{"formula": "Li3CuO3", "sg": "P42/mnm", "xc": "DFT-PBE", "E_form [eV per atom]": -1.51}
{"formula": "CsTlH2", "sg": "R-3m", "xc": "PBE+SOC", "remark": "doubtful: it includes the strain energy of another functional's geometry", "E_form [eV per atom]": 0.10}
{"formula": "NbWCN", "sg": "Pmm2", "xc": "MACE-MPA-0 (machine-learned potential)", "E_form [eV per atom]": -0.41}
{"formula": "Ru2P3", "sg": "P63/mmc", "xc": "MACE-MPA-0 (machine-learned potential)", "E_form [eV per atom]": -0.17}